* ordered GaSb0.125As0.875 in F-43m, cubic, holes: r2SCAN+SOC (remark: The undoped crystal's own electrons and holes change the coefficient by 10 μV/K or more up to 10¹⁸ per cm³ at 600 K and up to 10¹⁹ at 900 K, and the second set's often at heavier doping and lower temperature too. Those values, of which some even have their sign reversed, hang on the gap, and on giving electrons and holes the same relaxation time. r2SCAN usually makes a gap too narrow. HSE06 gives these bands a gap of 0.83 eV) S (600 K, doping 1e+18 cm⁻³) 465 μV K⁻¹, S (600 K, doping 1e+19 cm⁻³) 332 μV K⁻¹, S (600 K, doping 1e+20 cm⁻³) 163 μV K⁻¹, S (600 K, doping 1e+21 cm⁻³) 67 μV K⁻¹
* Y2TeO6 in P212121: HSE06 electronic contribution to the dielectric constant 3.57, real part of the refractive index 1.89, optical birefringence 0.014, electronic zero-frequency reflectivity R(0) 0.095, αe 13.1 Å³ per formula unit